Calculated properties

MACE-MPA-0 (machine-learned potential) predicts that SbAuNiSn [#156] has a frequency of the lowest Γ-point optical mode (negative values denote imaginary frequencies) of 71.41 cm-1.
optB88-vdW predicts that elemental nitrogen (N) [#20] (under an applied pressure of 1 GPa) has a frequency of the lowest Γ-point optical mode (negative values denote imaginary frequencies) of 59.81 cm-1.
PBEsol predicts that ThLi2Rb2O4 [#12] has a frequency of the lowest Γ-point optical mode (negative values denote imaginary frequencies) of 41.83 cm-1, a ⟨ε∞⟩ of 3.482 and a zero-frequency electronic refractive index (directional average) of 1.866.
PBEsol predicts that Al6NP4As [P3m1] (remark: doubtful: the gap is so narrow that the bands may be inverted) has a hole effective mass mh* harmonically averaged over directions of 0.328 m_e.
r²SCAN+D3(BJ) predicts that SiC3N4 [Pm] has a static εr of 7.5.
LDA predicts that Zr2Pt2GeSn [R3m] (remark: doubtful: it includes the strain energy of another functional's geometry) has an enthalpy of formation of -1.04 eV per atom.
LDA predicts that scandium orthoniobate (ScNbO4) [#15] (remark: doubtful: it includes the strain energy of another functional's geometry) has an enthalpy of formation of -3.48 eV per atom.
LDA gives chalcopyrite MgSiAs2 [I-42d] a V/N of 22.8 Å³ per atom.